## Sr3Th2PuAs6 in C2/m
r²SCAN+rVV10 results
number of electrons in occupied 6d states per Th atom: 2.4
number of electrons in occupied 5f states per Th atom: 0.5
occupied Th 5f band centre relative to the VBM: -0.91 eV
number of electrons in occupied 6d states per Pu atom: 2.4
number of electrons in occupied 5f states per Pu atom: 5.1
occupied Pu 5f band centre relative to the VBM: -1.40 eV

## NaGaOSe in Pmc21
r2SCAN results
remark: elastically unstable
11 component of the elastic stiffness tensor in Voigt notation: 89.0 GPa
12 component of the elastic stiffness tensor in Voigt notation: 21.7 GPa
13 component of the elastic stiffness tensor in Voigt notation: 10.4 GPa
22 component of the elastic stiffness tensor in Voigt notation: 48.3 GPa
23 component of the elastic stiffness tensor in Voigt notation: 23.5 GPa
33 component of the elastic stiffness tensor in Voigt notation: 118 GPa

## Y2IrAuGa4 in Amm2
r2SCAN results
optical dielectric constant (real part, 633 nm): 4.0
absorptive part ε_2 of the complex permittivity for 633 nm light: 22

## C8H18Br4Si2 in P-1
r²SCAN+rVV10 results
B_0: 10 GPa